Calculated properties

Compound  Symmetry  Functional  G [GPa]  Modulus of elasticity [GPa]
orthorhombic CeNiAl4  Cmcm  PBE  63.5  155